First-principles data

[DFT (LDA)] Al,Sc-codoped polar orthorhombic (Pca2_1) HfO₂ with Al on 3.12% and Sc on 3.12% of the cation sites and compensating vacancies on 1.56% of the O sites, σ = 0, Hf₃₀AlScO₆₃ SQS (one configuration), homogeneous P reversal through Pbcm, O anions traversing the metal planes (remark: the same calculation in r2SCAN+rVV10 missed its lab check; real films switch at far lower fields): intrinsic coercive field from the maximum slope of the switching path, forward = 19.4 MV/cm, backward intrinsic coercive field (maximum-slope estimate from the switching path) = 15.9 MV/cm
[DFT-PBEsol] Pca2₁ HfO₂ with 3.12% Sn on the cation sites, zero stress, single Hf₃₁SnO₆₄ SQS, homogeneous polarization switching via the tetragonal phase (remark: the same calculation in r2SCAN+rVV10 missed its lab check; real films switch at far lower fields): intrinsic coercive field from the maximum slope of the switching path, forward = 17.8 MV/cm, backward intrinsic coercive field (maximum-slope estimate from the switching path) = 18.7 MV/cm